Computed values

ScW12Mo11O48 [Cmmm] / r2SCAN+U / B_0 232 GPa
hexagonal SmAuIn [P-62m, no. 189] / r2SCAN / B_0 90 GPa
orthorhombic Cd2SiAs4 [Pnma, no. 62] / r2SCAN / B_0 52 GPa
Na3Sr4Al5 [P63/mmc] / r2SCAN+rVV10 / B_0 27 GPa
rhombohedral W8Cr [R-3, no. 148] / r2SCAN / B_0 313 GPa
tetragonal Rb4ZrTe4 [P42/nmc, no. 137] / r2SCAN+rVV10 / B_0 15 GPa
rhombohedral Ba3Ta4O12F2 [R-3m, no. 166] / r2SCAN / B_0 147 GPa
triclinic Bi8Zn16NbV7O48 [P1, no. 1] / r2SCAN / B_0 81 GPa
La3GaN [Pm-3m] / r2SCAN / B_0 70 GPa
rhombohedral PbMgO3 [R-3, no. 148] / r2SCAN / B_0 138 GPa
orthorhombic LaAuTe2 [Pbcm, no. 57] / r2SCAN / B_0 43 GPa
orthorhombic Ba4Ti3O10 [Fmm2, no. 42] / r2SCAN+rVV10 / B_0 115 GPa
tetragonal Hg2GeSiP4 [I-4, no. 82] / r2SCAN / B_0 80 GPa
tetragonal Cs2NiO2 [I4/mmm, no. 139] / r2SCAN+U+rVV10 / B_0 29 GPa
rhombohedral TiNb3O6 [R-3, no. 148] / r2SCAN / B_0 164 GPa
monoclinic Ti8Si [C2/m, no. 12] / PBEsol / B_0 127 GPa